Formula  System  Functional  Remark  ε(+2/+1) − E_VBM, In₀.₅Ga₀.₅As [eV]  ε(+2/0) − E_VBM, In₀.₅Ga₀.₅As [eV]  ε(+1/0) − E_VBM, In₀.₅Ga₀.₅As [eV]  ε(0/-2) − E_VBM, In₀.₅Ga₀.₅As [eV]
interstitial O near the interface of Al2O3 on cation-terminated In0.5Ga0.5As(001)  6.0 Å into the In0.5Ga0.5As from interface 2, the lower cation-terminated (001) face of In0.5Ga0.5As against Al2O3, bonded to 1 As + 1 Ga + 1 In at charge +2, bonded to 2 Ga + 2 In at charge -2  TASK  one site in one model; one charge is only metastable; its depth differs with its charge; the same calculation in HSE06 missed its lab check  -0.07  -0.16  -0.25  0.95